An ordered monolayer of the aminosilane C14H16F17NSi (O-H* + R-SiMe2(NMe2) → O-SiMe2R* + HNMe2, R = 1H,1H,2H,2H-perfluorodecyl) on hydroxylated wurtzite ZnO(0001), with 5.6 bridging OH per nm² (2.22 molecules per nm², 2 per cell) was studied in rev-vdW-DF2 (remark: the polar slab has an unscreened field), where its number of tail bonds in the gauche conformation equals 0 per cell, its mean molecule–substrate bond count equals 1 per molecule and its average Si(molecule)–O(surface) bond distance equals 1.65 Å.

Within r2SCAN meta-GGA, a complex of lanthanum incorporated on the aluminum sublattice and the copper interstitial (La_{Al}–Cuᵢ) in corundum (Al₂O₃) (most stable configuration of each charge state) (remark: not checked against measurements) is found to have a relaxation volume in charge state +1 with the Fermi level at the valence band maximum of 29.0 Å³, a relaxation volume in charge state +1 with the Fermi level at the conduction band minimum of 37.0 Å³, a linear strain dependence of the formation energy under in-plane biaxial tension on (001), defect charge +1, Fermi level pinned at the valence band edge of -725 meV/% and a dE^f/dε under [100] uniaxial tension, charge state +1, EF = EV of -256 meV/%.

The N PKA in GaN (space group P6₃mc) (wurtzite, PKA bonded to 4 Ga, 192-atom supercell at 0 K, recoil direction [-0.79 -0.21 1 -0.34], 40° from the direction to a bonded neighbor, impact parameter 1.2 Å with the Ga atom 1.5 Å ahead, single trajectory at a PKA energy of 42.8 eV) was studied in HSE06 on r²SCAN geometries (remark: not checked against measurements), where its trajectory's peak potential energy above that of the defect-free crystal equals 32.91 eV.

Within PBEsol ΔSCF on HSE06 geometries, an N atom (bonded to 3 Si at 1.71 to 1.83 Å; 4.8 Å from the defect's centre; 5.3 Å into the amorphous Si3N4 from the interface at the N face (000-1) of GaN) at an N vacancy (charge -1; 5.1 Å into the amorphous Si3N4 from the interface at the Ga face (0001) of GaN) in a stack of Si₃N₄ on the polar planes of GaN (remark: atoms' shifts narrowly missed their lab check; one small model of the interface; includes a wider rearrangement of the stack; atoms move off their sites; a lower structure may be missing; includes this model's interface dipole) is found to have a ΔBE(N 1s) vs. the interior average of defect-free GaN of -0.35 eV, a nitrogen 1s chemical shift excluding final-state screening, referred to the average photoemission line inside the GaN without the defect of -1.12 eV and a N 1s core-level shift due to final-state screening, measured from the interior average of the GaN with the defect absent of 0.77 eV.

Within PBEsol on HSE06 geometries, Al on Si's site next to F on O's site in HfSiO4 (space group I41/amd) (charge -1, spin 1/2, about Cs symmetry, nucleus: Al with 3 O at 1.70 Å and 1 F at 1.74 Å, part of the defect, 3.84 Å from the atom with the most spin) (remark: this charge is never the stable one; the isotropic part lacks core polarization) is found to have a ²⁷Al Fermi contact coupling A_iso of -0.01 MHz and a ²⁷Al anisotropic hyperfine constant b (A∥ = a + 2b) of 0.16 MHz.

The B–vacancy complex in Ni (space group Fm3̄m) (FM, B coordinated by 8 Ni) was studied in RPBE (remark: rough, from a coarse k-mesh), where its Ω_rel equals -4.7 Å³.

Within HSE06 on r²SCAN geometries, a Zn atom (bonded to 4 O; 3.91 Å from the defect) at an O vacancy (charge 0; the missing O was bonded to 1 In and 2 Zn; nearest metals Zn at 1.4 Å, Zn at 1.7 Å, In at 1.9 Å, Zn at 3.4 Å and Zn at 3.5 Å) in a-In-Zn-O (cation ratio In:Zn = 1:1) (remark: such values missed their lab check; a learned potential made the glass) is found to have an electric quadrupole interaction constant C_Q(⁶⁷Zn) of 23.2 MHz.

A Si vacancy (charge 0; 2.0 Å into the Si0.75Ge0.25 from the interface; nearest its centre are Si at 0.8 Å, Si at 2.2 Å and Si at 2.3 Å) in a stack of SiO2 on Si0.75Ge0.25(001) strained to Si was studied in PBEsol on HSE06 geometries (remark: atoms' shifts narrowly missed their lab check; one small model of the interface; the alloy is an ordered stand-in; atoms move off their sites), where its initial-state O 1s BE with the defect minus that without it, for one atom 3.3 Å from the defect center equals 0.06 eV, its initial-state Si 2p BE with the defect minus that without it, for one atom 3.4 Å from the defect center equals 0.49 eV, its initial-state Si 2p BE with the defect minus that without it, for one atom 3.7 Å from the defect center equals -0.08 eV, its initial-state Ge 2p BE with the defect minus that without it, for one atom 3.8 Å from the defect center equals 0.04 eV, its initial-state Si 2p BE with the defect minus that without it, for one atom 3.8 Å from the defect center equals -0.48 eV and its initial-state Si 2p core-level shift (CLS) in binding energy due to the defect for a single atom at 3.9 Å from its centre (lower in value of 2 inequivalent sites there) equals -0.12 eV.